| Compound | Space group | Method | low-frequency dielectric constant |
|---|---|---|---|
| NaTi2N3 | P-3m1, No. 164 | PBEsol | 76.7 |
| CsLiTiSe3 | Cmc21, No. 36 | r2SCAN+rVV10 | 18.7 |
| BaCaF4 | Cmc21, No. 36 | r2SCAN | 9.3 |
| RbBr2 | C2/m, No. 12 | r2SCAN+rVV10 | 7.9 |
| SrMgAsH | P3m1 | r2SCAN | 15.3 |
| VFeP | F-43m, No. 216 | r2SCAN | 45.6 |
| Bi2UO6 (bismuth uranate) | P-3m1, No. 164 | r2SCAN+rVV10 | 42.2 |
| CsXeF7 (cesium heptafluoroxenate) | P213, No. 198 | r2SCAN | 6.6 |